Computed values

Compound; Symmetry; Case; Method; μ(Mn) at the nearest site to the fault plane [μ_B]; Local magnetic moment on Mn in the bulk-like region away from the fault [μ_B]
Cu; Fm-3m; Cu-site Mn at the energy barrier top for 1/6[11-2] shear on (111); DFT (r2SCAN); 3.90; 3.86